RhSi [Pnma], Ge migration by the vacancy mechanism, on Si's site, paired with a vacancy of Si, axes b < a < c by r2SCAN (remark: not checked against measurements) => E<sub>b</sub>(solute–vacancy), with E<sub>b</sub> > 0 for attraction 0.10 eV
RuAl [Pm-3m], Sb migration by the vacancy mechanism, on Al's site, paired with a vacancy of Al by RPBE on r2SCAN geometries (remark: not checked against measurements; a structure wasn't relaxed in its final electronic state; the vacancy wasn't relaxed in its final electronic state; in the lowest pair an atom of Ru has filled the Al vacancy and left its own site empty) => E<sub>b</sub>(solute–vacancy), with E<sub>b</sub> > 0 for attraction 0.26 eV
trimolybdenum silicide [Pm-3n], vacancy-assisted titanium migration, Mo-site substitutional–vacancy pair, vacancy also on the Mo site by RPBE on r2SCAN geometries (remark: not checked against measurements) => E<sub>b</sub>(solute–vacancy), with E<sub>b</sub> > 0 for attraction -0.03 eV
tantalum nitride [P-6m2], vacancy-assisted manganese migration, N-site substitutional–vacancy pair, vacancy also on the N site by RPBE on r2SCAN geometries (remark: not checked against measurements) => E<sub>b</sub>(solute–vacancy), with E<sub>b</sub> > 0 for attraction 0.89 eV
ScAl [Pm-3m], vacancy-assisted yttrium migration, Sc-site substitutional–vacancy pair, vacancy also on the Sc site by RPBE on r2SCAN geometries (remark: not checked against measurements) => E<sub>b</sub>(solute–vacancy), with E<sub>b</sub> > 0 for attraction 0.11 eV
Ru<sub>2</sub>Al<sub>3</sub> [I4/mmm], vacancy-assisted osmium migration, Al-site substitutional–vacancy pair, vacancy also on the Al site by r2SCAN (remark: not checked against measurements; the host rearranges differently round the pair and the lone vacancy; in the lowest pair an atom of Ru has filled the Al vacancy and left its own site empty) => E<sub>b</sub>(solute–vacancy), with E<sub>b</sub> > 0 for attraction 0.40 eV
Ni<sub>2</sub>Al<sub>3</sub> [P-3m1], vacancy-assisted germanium migration, starting from Ge_Ni + V_Ni, lowest-energy pair with Ge moved to the Al site by RPBE on r2SCAN geometries (remark: not checked against measurements; the host rearranges differently round the pair and the lone vacancy) => E<sub>b</sub>(solute–vacancy), with E<sub>b</sub> > 0 for attraction 0.28 eV
TaB2 [P6/mmm], Li migration by the vacancy mechanism, on Ta's site, paired with a vacancy of Ta by r2SCAN (remark: not checked against measurements; the ideal crystal is unstable in this method) => E<sub>b</sub>(solute–vacancy), with E<sub>b</sub> > 0 for attraction 0.00 eV